DFT results

Q: What does r2SCAN+U give for AmWO4 (C2/c)?
A: The site moments (Am) is 5.53 μB and the site moments (W) is 0.40 μB.

Q: What does DFT-r2SCAN give for La2Ni4GaSb3 (P-4m2)?
A: The electrons per atom (filled shells, Ga 4s) is 1.3, the band centre from the Fermi level (filled shells, Ga 4s) is -6.39 eV, the electrons per atom (filled shells, Ga 4p) is 2.2, the band centre from the Fermi level (filled shells, Ga 4p) is -2.97 eV, the electrons per atom (filled shells, Sb 5s) is 1.5 and the band centre from the Fermi level (filled shells, Sb 5s) is -10.15 eV.

Q: What does DFT-r2SCAN give for MoCrGa (I4mm)?
A: The mean Bader charge (Mo) is -0.13 e, the mean Bader charge (Cr) is 0.39 e and the mean Bader charge (Ga) is -0.26 e.

Task: estimate the DFT-r2SCAN result for Pt5AlSn (P4/mmm).
Answer: interband ε2 (3 eV) 13 and interband ε2 (5 eV) 6.5

Task: estimate the r2SCAN+rVV10 result for Ag2PdBr2Cl2 (Cmce).
Answer: volume 24.5 Å³/atom

Q: What does DFT-r2SCAN give for K4TlPu3O12 (Fmmm)?
A: The net magnetic moment is 0.00 μB/atom.

Task: estimate the DFT-HSE06 result for Li5NiF8 (Cmmm).
Answer: sizes of the largest moments within atomic spheres (Ni) 0.85 μB

Task: estimate the r2SCAN+rVV10 result for Rb3Ce2YSe6 (C2/m).
Answer: nearest neighbours (Y–Se) 2.90 Å, nearest neighbours (Ce–Se) 2.99 Å and nearest neighbours (Rb–Se) 3.41 Å

Q: What does r2SCAN+rVV10 give for Na3CdIn3Br8 (R-3m)?
A: The distance to the next valence band is 0.24 eV.

Q: What does r2SCAN+rVV10 give for La4SbTe2S (P2/m)?
A: The wavelength (dip in reflectance) is 700 nm and the reflectance (dip in reflectance) is 14 %.

Q: What does r2SCAN+U give for Tl2SrUF8 (Pmmm)?
A: The electron density of states mass is 33 m_e, the effective density of conduction states at 300 K is 4.7e+21 per cm³, the distance to the next conduction band of its spin is 0.00 eV, the hole density of states mass is 17 m_e, the effective density of valence states at 300 K is 1.8e+21 per cm³ and the distance to the next valence band of its spin is 0.20 eV.

Q: What does DFT-r2SCAN give for Mg2NbPd9 (P4/mmm)?
A: The volume is 15.2 Å³/atom.